{"formula": "hexagonal NaMgP", "sg": "P6_3mc, No. 186", "case": "+0.75% equibiaxial strain in (0001)", "xc": "DFT (LDA)", "remark": "without LO-TO splitting", "ω_max(Γ) [cm⁻¹]": 363}
{"formula": "beta-quartz GeO2", "sg": "P6222", "xc": "DFT-PBEsol", "remark": "doubtful", "directional harmonic mean hole mass ⟨1/m_h*⟩⁻¹ [m₀]": 3.445}